Formula  Symmetry  System  Method  Result
orthorhombic OSi$_{3}$Ti$_{4}$  Cmmm, #65  -  MACE-MPA-0 (machine-learned potential)  formation energy per atom -0.86 eV atom⁻¹
orthorhombic NiSc$_{3}$  Cmcm, #63  -4.5% biaxial strain in the (001) plane  BLYP  N(E) within ~0.2 eV of E$_{F}$ 1.301 states/eV per atom
Ga5AlP4As2  Cm  -  PET-OMat-S (machine-learned potential)  formation energy per atom -0.42 eV atom⁻¹
K2Zn2STeSe  Cm  on the lattice of K2Cd2STeSe  PBEsol  direction-averaged hole mass m$_{h}$ (harmonic mean) 0.484 m_0